Computed values

- tetragonal Al₂GeS (110) surface in I-42d, tetragonal, 3.9 Å thick layer: DFT (PBEsol) electron affinity 3.8 eV
- Fe4Ir4Mn4AlGa3 in P-43m: DFT (r2SCAN) magnetic moment 1.7 μB per atom